Simulation summary

Q: What does vdW-DF-cx give for S-site Sb (Sb_S) (site 1 of 6) in BiAs₃S₆ (P2₁/m) (1 in 24) (remark: doubtful: it includes the strain energy of another functional's geometry)?
A: The substitutional energy is 1.18 eV.

Q: What does SevenNet-l3i5 (machine-learned potential) give for MnAlSi (P4/nmm)?
A: The formation energy is -0.35 eV/atom.

Task: estimate the HSE06+D3 result for AuInTe₂ (Pccm).
Answer: unit-cell parameter a 5.161 Å, length of lattice vector b 7.250 Å, unit-cell parameter c 7.172 Å, density 7.016 g/cc, mean nearest-neighbor separation 2.640 Å and mean interlayer d-spacing 5.161 Å

Task: estimate the HSE12 result for the (110) surface of WTiO4 (I41md) (4.7 Å film) (remark: doubtful).
Answer: CBM depth below vacuum 4.88 eV

Task: estimate the r2SCAN result for MgZr2In5 (Pbam).
Answer: D(E) averaged from about 0.4 eV below to about 0.4 eV above E_F 0.391 states/eV per atom

Q: What does PBEsol give for Fe-site Co (Co_Fe) in Yb₂FeS₄ (I4₁/amd) (1 in 4)?
A: The unit-cell parameter a is 7.530 Å, the unit-cell parameter c is 10.65 Å, the average nearest-neighbor distance at the 4-coordinate dopant site is 2.244 Å and the change in cell volume per atom is -0.693 %.

Q: What does r²SCAN+rVV10 give for the Sc₄FeGa₃ (110) surface (P4/mmm) (4.5 Å film) (remark: doubtful: it includes the strain energy of another functional's geometry)?
A: The surface energy σ is 1.54 J/m^2.

Task: estimate the HSE06 result for PoGa₂Se₄ (I4/m).
Answer: volume per atom 28.0 Å3/atom